We ran HSE06 hybrid DFT on Sb on B's site in cubic BAs [F-43m] (net spin 0 μB at charge +2 and 1 μB at charge +1) (remark: such values missed their lab check) and found that its PL band width W(0 K) for electron capture by the +2 state is 0.12 eV and its emission FWHM at 0 K for hole capture in charge state +1 is 0.13 eV.
When the gas-phase insertion transition state [SiH(CH3)3···SiHCl]‡ leading to CH3SiH(CH3)SiHClCH3 (reaction path with 2S+1 = 1) is calculated with ωB97X-D3(BJ), the absolute frequency of the imaginary mode is 369 1/cm and the Σq_Hirshfeld (atoms of reactant 1) is 0.10 e.
When a surface Ga atom (bonded to 5 O; 4.4 Å below the adsorbate-free surface's top heavy atom) beside intact adsorbed Pt(MeCp)Me3 on amorphous InGaZnO4 bearing 6.9 OH groups per square nanometer (coverage = 0.86/nm2) is calculated with r²SCAN+rVV10 (remark: one small patch, and a learned potential made the glass; the surface is metastable, as it has a lower form; partly dissociated, with a bond stretched by over 18%; a bond of the surface opens), the d_min(Ga–O) is 1.86 angstrom and the maximum Ga–O bond length is 2.02 angstrom.
We ran r²SCAN+rVV10 on a wurtzite-type Al0.67Sc0.33N(0001) capacitor with Ti-terminated TiN(111) electrodes at zero bias (8 cation planes thick, ordered alloy with zigzag chains of the rarer cation, rock-salt TiN strained to fit the film, single domain, with Y in place of all the outermost cations at its top interface, polarized toward the top interface) (remark: not checked against measurements; the electrode is strained by up to 5.6%; an interface reacted) and found that its out-of-plane polarization ratio P_mid-film/P_bulk is 103 %.
We ran r²SCAN+rVV10 on a short-circuited Ir(111)/Hf0.5Zr0.5O2(111)/Ir(111) capacitor with the film in the ferroelectric Pca2_1 phase (6 cation planes thick, ordered alloy, fcc Ir strained to fit the film, abrupt single-domain model, polarization counted from cubic fluorite, with 1/2 O removed and 1/2 F added for each outermost cation at its top interface, polarized away from the top interface, at the interface that the polarization points away from) (remark: not checked against measurements) and found that its interfacial separation (outermost film cations to first electrode plane) is 2.95 angstrom, its intralayer buckling of the electrode's 1st layer is 0.19 angstrom, its net charge of the nearer electrode half by Bader partitioning, normalised to interface area is -0.94 e/nm², its average Bader charge per F atom in the film's outermost F layer is -0.79 e, its average Bader charge per O atom in the film's outermost O layer is -1.23 e and its Δz_max of the film's F beyond its outermost cations is 0.94 angstrom.
We ran r2SCAN meta-GGA on C on O's site next to Y on Hf's site in HfZrO4 [Pc] (polar orthorhombic phase, Hf and Zr in alternate (001) planes, charge -1, at a 4-fold site of O, C1 symmetry, local vibrational mode: the only one, an asymmetric Zr-C-Hf stretch) (remark: its lab check passed, but had no case like this) and found that its harmonic wavenumber ν̃ is 847 1/cm and its vibrational frequency in the harmonic approximation with the defect's C labelled as ¹³C rather than ¹²C is 820 1/cm.
When an O vacancy near the interface of HfO2/SiO2 on Si(001) (model 2) (1.6 Å into the amorphous SiO2 from interface 3, the second interface of SiO2 with HfO2, at a site bonded to 1 Hf + 2 Si) is calculated with HSE06 hybrid DFT (remark: one site in one model; one charge is only metastable; this method missed its lab check), the (+1/0) charge transition level above the Si VBM is -1.77 eV, the CTL (+1/0) depth below the Si CBM is 2.89 eV, the (+1/0) charge transition level above the a-HfO2 VBM is 0.98 eV, the thermodynamic transition level (+1/0), energy below the conduction band minimum of amorphous HfO2 is 4.57 eV, the (+1/0) charge transition level above the a-SiO2 VBM is 1.85 eV and the thermodynamic transition level (+1/0), energy below the conduction band minimum of amorphous SiO2 is 5.62 eV.
We ran r²SCAN+rVV10 on Hf0.5Zr0.5O2 with the monoclinic P21/c structure and dual cation substitution by Ba (3.12%) and W (3.12%) (zero pressure, one Hf15Zr15BaWO64 SQS) (remark: not checked against measurements) and found that its minimum pseudocubic lattice parameter is 5.128 angstrom, its intermediate edge length of the pseudocubic cell is 5.229 angstrom and its longest pseudocubic lattice parameter is 5.262 angstrom.
We ran HSE06 hybrid DFT on Ge on Si's site near the interface of pseudomorphic Si0.5Ge0.5 on Si(001) (3.4 Å into the Si from interface 1, at a site bonded to 4 Si) (remark: one site in one model; shallow levels aren't counted) and found that its charge state with the lowest formation energy at every Fermi level in the Si0.5Ge0.5 gap is 0.00 e.
When a Ga atom (bonded to 5 O; 3.92 Å from the defect) at an O vacancy (charge +2; the missing O was bonded to 1 In and 2 Zn; nearest metals Zn at 2.0 Å, In at 2.0 Å, Zn at 2.1 Å, Ga at 3.5 Å and In at 3.7 Å) in amorphous In-Ga-Zn oxide (In:Ga:Zn = 1:2:1) is calculated with r2SCAN meta-GGA (remark: such values missed their lab check; a learned potential made the glass; includes a lasting rearrangement of the glass), the ⁷¹Ga quadrupole coupling C_Q (eQV_zz/h) is -12.3 MHz and the electric field gradient asymmetry parameter is 0.56.
When thermal ALD of Rh on Rh(100) from RhCp(CO)2, then HCOOH (doses: 10 Pa for 2 s then 100 Pa for 10 s, with 5 s purges) is calculated with a mean-field microkinetic model on RPBE//rev-vdW-DF2 (worse than guessing on published processes) (remark: this model missed its lab check; the precursor already loosens a ligand as it lands; the model has no sink for the precursor's carbon, so any that stays limits growth; saturation is unsure, as dense layers rebuild the surface; no growth of Rh, with solid C favoured; that may be false, as this functional puts deposition too far uphill), the net Rh loading per cycle at T = 100 °C is 0.00 atoms/nm², the net Rh loading per cycle at T = 200 °C is 0.00 atoms/nm², the net Rh loading per cycle at T = 300 °C is 0.00 atoms/nm² and the net Rh loading per cycle at T = 400 °C is 0.00 atoms/nm².
We ran TASK on N on Si's site near the interface of pseudomorphic Si0.75Ge0.25 on Si(001) (Si side of interface 1, d = 7.2 Å) (remark: one site in one model; shallow levels aren't counted) and found that its stable charge state at the VBM of Si0.75Ge0.25 is 0.00 e and its q(EF = E_CBM), Si0.75Ge0.25 is -1 e.